At the hybrid DFT (HSE06) level, monoclinic TaMoCr₂C₂ (space group Pm) shows a lowest optical phonon at the zone centre (negative if imaginary) of 127.6 cm⁻¹.

According to DFT (PBEsol), orthorhombic Ga₆AsSb₅ (space group Pmm2) has a lowest optical phonon at the zone centre (negative if imaginary) of 42.76 cm⁻¹.

At the PET-MAD-S 1.6 (machine-learned potential) level, AgInPb5 (space group P4/mmm) shows a lowest optical phonon at the zone centre (negative if imaginary) of 17.53 cm⁻¹.

At the MACE-MPA-0 (machine-learned potential) level, rhombohedral InGa₃As₃Sb (space group R3m) shows a lowest optical phonon at the zone centre (negative if imaginary) of 32.43 cm⁻¹.

At the DFT (PBEsol) level, monoclinic YbHOSe (space group P2₁/m) shows a lowest optical phonon at the zone centre (negative if imaginary) of 71.73 cm⁻¹, a mean electronic relative permittivity of 5.723 and a long-wavelength refractive index (mean over directions) of 2.392.

At the MACE-MPA-0 (machine-learned potential) level, tetragonal Nb₂Co₂GaBi (space group I4̄2d) shows a lowest optical phonon at the zone centre (negative if imaginary) of 88.56 cm⁻¹.

At the rVV10 level, monoclinic P₄SO₆ (space group P2₁/c) (pressurized to 1 GPa) shows a lowest optical phonon at the zone centre (negative if imaginary) of 50.78 cm⁻¹.

According to PET-MAD-S 1.6 (machine-learned potential), BeCu2F4 (space group I-42m) has a lowest optical phonon at the zone centre (negative if imaginary) of -91.01 cm⁻¹.

According to SevenNet-l3i5 (machine-learned potential), orthorhombic W₅Mn (space group Cmmm) has a lowest optical phonon at the zone centre (negative if imaginary) of 70.90 cm⁻¹.

According to rVV10, monoclinic C₂H₉N₄O₄As (space group Cc) (pressurized to 1.5 GPa) has a lowest optical phonon at the zone centre (negative if imaginary) of 41.62 cm⁻¹.

According to DFT (PBEsol), tetragonal Hg₂PoTe (space group P4/mmm) (ε = +3% along [110], all other strain components zero) has a lowest optical phonon at the zone centre (negative if imaginary) of 14.91 cm⁻¹.

According to MACE-MPA-0 (machine-learned potential), rhombohedral Ga₇P₃As₄ (space group R3m) has a lowest optical phonon at the zone centre (negative if imaginary) of 36.38 cm⁻¹.

According to r2SCAN+D3(BJ), monoclinic C₂₀H₂₈F₂O₄ (space group P2₁/c) has a lowest optical phonon at the zone centre (negative if imaginary) of 31.80 cm⁻¹, a mean electronic relative permittivity of 2.476 and a long-wavelength refractive index (mean over directions) of 1.573.

According to vdW-DF3-opt1, hexagonal chromium diarsenide (space group P6̄m2) has a lowest optical phonon at the zone centre (negative if imaginary) of 164.6 cm⁻¹.

At the EAM (force field) level, tetragonal Cu₈Co (space group I4/mmm) shows a lowest optical phonon at the zone centre (negative if imaginary) of -64.27 cm⁻¹.

According to r2SCAN+D3(BJ), triclinic C₅H₅NTe₃ (space group P1̄) has a lowest optical phonon at the zone centre (negative if imaginary) of 28.48 cm⁻¹.

According to DFT (PBEsol), cubic CsNa₂As (space group Fm3̄m) has a lowest optical phonon at the zone centre (negative if imaginary) of 62.13 cm⁻¹ and a birefringence (extraordinary less ordinary index) of 0.000.

At the DFT (PBEsol) level, Ta3Pt2Ni (space group P21/m) shows a lowest optical phonon at the zone centre (negative if imaginary) of 48.61 cm⁻¹.

According to PET-OMAD-S (machine-learned potential), tetragonal Zr₅TaSi₄ (space group P4/m) has a lowest optical phonon at the zone centre (negative if imaginary) of 102.0 cm⁻¹.

According to DFT (PBEsol), hcp elemental ruthenium (space group P6₃/mmc) ((0001) biaxial strain, ε = +1.6%) has a lowest optical phonon at the zone centre (negative if imaginary) of 201.7 cm⁻¹.

At the PET-MAD-S 1.6 (machine-learned potential) level, monoclinic CuGe₂P₃ (space group Cc) shows a lowest optical phonon at the zone centre (negative if imaginary) of 72.70 cm⁻¹.

At the MACE-MPA-0 (machine-learned potential) level, orthorhombic Cr₅Ru₃ (space group Cmmm) shows a lowest optical phonon at the zone centre (negative if imaginary) of -37.40 cm⁻¹.

According to PET-OMat-S (machine-learned potential), orthorhombic PbCa₃S₄ (space group Cmmm) has a lowest optical phonon at the zone centre (negative if imaginary) of 64.40 cm⁻¹.

At the SevenNet-l3i5 (machine-learned potential) level, trigonal Sn₆Ge₅Si (space group P3m1) shows a lowest optical phonon at the zone centre (negative if imaginary) of 23.41 cm⁻¹.